{"compound": "amorphous phase of In-Ga-Zn-O with 2:1:1 cation stoichiometry", "system": "O atom (bonded to 2 In and 1 Ga; 3.87 Å from the defect) at interstitial H (charge +1; as a hydroxyl; nearest metals Zn at 2.6 Å, In at 2.6 Å, In at 2.6 Å, Zn at 3.0 Å and Ga at 3.0 Å)", "method": "r²SCAN", "remark": "not checked against measurements; a learned potential made the glass; without the cell's charged background, about 0.2 eV higher per unit of positive charge; with the core hole its sign may differ", "initial-state O 1s binding-energy shift (relative to its element's mean in the defect-free film) [eV]": -0.48, "initial-state O 1s binding-energy shift (relative to the same atom without the defect) [eV]": 0.06}
{"compound": "amorphous In-Ga-Zn oxide (In:Ga:Zn = 1:4:1)", "system": "O atom (bonded to 1 In, 1 Ga and 1 Zn; to 1 In, 1 Ga and 2 Zn without the defect; 2.93 Å from the defect) at an O vacancy holding one H (charge +1; as H on metal; the missing O was bonded to 3 Ga; nearest metals Ga at 1.8 Å, Ga at 2.0 Å, Ga at 2.1 Å, Ga at 2.8 Å and Ga at 3.4 Å)", "method": "r²SCAN", "remark": "not checked against measurements; a learned potential made the glass; without the cell's charged background, about 0.2 eV higher per unit of positive charge; with the core hole its sign may differ", "initial-state O 1s binding-energy shift (relative to its element's mean in the defect-free film) [eV]": -0.68, "initial-state O 1s binding-energy shift (relative to the same atom without the defect) [eV]": -0.53}
{"compound": "amorphous phase of InGaZnO4 (3 K/ps quench)", "system": "O atom (neighbours Zn at 2.06 Å (which has 4 O), In at 2.11 Å (6 O), In at 2.23 Å (6 O), In at 2.29 Å (6 O)), quenched structure 8, no defects", "method": "r²SCAN", "remark": "not checked against measurements; a learned potential made the glass", "initial-state O 1s binding-energy shift (relative to its element's mean in the defect-free film) [eV]": -0.20}
{"compound": "amorphous oxide of In and Ga in the atomic ratio 1:1", "system": "O atom (bonded to 2 In and 2 Ga; to 1 In and 2 Ga without the defect; 2.61 Å from the defect) at an O vacancy (charge +2; the missing O was bonded to 2 In and 1 Ga; nearest metals Ga at 2.5 Å, In at 2.5 Å, In at 2.6 Å, Ga at 2.7 Å and In at 3.4 Å)", "method": "r²SCAN", "remark": "not checked against measurements; a learned potential made the glass; without the cell's charged background, about 0.2 eV higher per unit of positive charge; with the core hole its sign may differ", "initial-state O 1s binding-energy shift (relative to its element's mean in the defect-free film) [eV]": 0.61, "initial-state O 1s binding-energy shift (relative to the same atom without the defect) [eV]": 0.26}
{"compound": "amorphous phase of In-Ga-Zn-O with 3:1:2 cation stoichiometry", "system": "O atom (bonded to 2 In and 1 Ga; 2.76 Å from the defect) at interstitial H (charge -1; as H on metal; nearest metals Zn at 1.7 Å, Zn at 1.7 Å, In at 3.0 Å, In at 3.2 Å and Ga at 3.3 Å)", "method": "r²SCAN", "remark": "not checked against measurements; a learned potential made the glass; the structure isn't a minimum in HSE06; usually not the lowest form at this charge; includes a lasting rearrangement of the glass; without the cell's charged background, about 0.2 eV higher per unit of positive charge; with the core hole its sign may differ", "initial-state O 1s binding-energy shift (relative to its element's mean in the defect-free film) [eV]": -0.03, "initial-state O 1s binding-energy shift (relative to the same atom without the defect) [eV]": -0.11}
{"compound": "amorphous oxide of In and Zn in the atomic ratio 1:2", "system": "O atom (bonded to 2 In and 2 Zn; 3.18 Å from the defect) at an O vacancy holding one H (charge -1; as H on metal; the missing O was bonded to 4 In; nearest metals In at 1.9 Å, In at 2.2 Å, In at 2.3 Å, In at 2.7 Å and Zn at 2.9 Å)", "method": "r²SCAN", "remark": "not checked against measurements; a learned potential made the glass; it may ionize in a larger cell; metals trap two of the electrons, and in HSE06 such forms are almost never as stable as charge +1; without the cell's charged background, about 0.2 eV higher per unit of positive charge; with the core hole its sign may differ", "initial-state O 1s binding-energy shift (relative to its element's mean in the defect-free film) [eV]": 0.17, "initial-state O 1s binding-energy shift (relative to the same atom without the defect) [eV]": -0.06}
{"compound": "glassy Ga2O3", "system": "O atom (bonded to 3 Ga; 2.91 Å from the defect) at an O vacancy (charge 0; the missing O was bonded to 3 Ga; nearest metals Ga at 1.4 Å, Ga at 1.5 Å, Ga at 2.3 Å, Ga at 3.2 Å and Ga at 3.6 Å)", "method": "r²SCAN", "remark": "not checked against measurements; a learned potential made the glass; with the core hole its sign may differ", "initial-state O 1s binding-energy shift (relative to its element's mean in the defect-free film) [eV]": -1.10, "initial-state O 1s binding-energy shift (relative to the same atom without the defect) [eV]": -0.51}
{"compound": "amorphous phase of In-Ga-Zn-O with 4:1:1 cation stoichiometry", "system": "O atom (bonded to 2 In and 2 Zn; to 2 In, 1 Ga and 1 Zn without the defect; 2.95 Å from the defect) at an O vacancy (charge +2; the missing O was bonded to 3 In and 1 Zn; nearest metals In at 2.4 Å, In at 2.6 Å, Zn at 2.6 Å, In at 2.7 Å and In at 3.3 Å)", "method": "r²SCAN", "remark": "not checked against measurements; a learned potential made the glass; without the cell's charged background, about 0.2 eV higher per unit of positive charge; with the core hole its sign may differ", "initial-state O 1s binding-energy shift (relative to its element's mean in the defect-free film) [eV]": 0.15, "initial-state O 1s binding-energy shift (relative to the same atom without the defect) [eV]": 0.21}